First-principles data

* HgZn3S4 (space group P3m1, No. 156), biaxial ε_∥ = +1%, (0001) plane: GW (G0W0@r2SCAN) theoretical lowest direct bandgap 1.932 eV
* SiGe (space group P63mc, No. 186): r2SCANh theoretical lowest direct bandgap 1.399 eV